## Ba$_{2}$N (R-3m)
r2SCAN+rVV10 results
Ba-site V$_{zz}$: -7.98 ×10²¹ V/m²
EFG asymmetry parameter η at the Ba site: 0.00
unsigned quadrupole coupling constant (QCC) of Ba: 45.6 MHz
highest Ba NQR frequency: 22.8 MHz
N-site V$_{zz}$: 0.39 ×10²¹ V/m²
EFG asymmetry parameter η at the N site: 0.00